[r2SCAN+rVV10] 4H-SiC(0001) passivated with one OH group per surface silicon, band of the Si-O stretch of OH bonded to Hf and Si (2 modes per cell) at the reacting site after the step O-H* + Hf(NMe2)4 → O-Hf(NMe2)3* + HNMe2, cell area 1.0 nm² (remark: an idealized termination; the product may have lower forms): mean bond distance of the stretching bonds = 1.695 Å, Cartesian force constant of the bonded pair projected onto the bond axis = 17.3 eV/Å²
[optB86b-vdW on r2SCAN geometries] NiSi (nickel monosilicide) in #62, Bi_Ni defect, element-rich limits at μi = μi(pure element) or where a vacancy formation energy reaches zero, other compounds neglected (remark: not checked against measurements): defect formation energy of dissolved Bi, Ni-rich chemical potentials, bulk Bi reference = 6.11 eV, defect formation energy of dissolved Bi, Si-rich chemical potentials, bulk Bi reference = 5.12 eV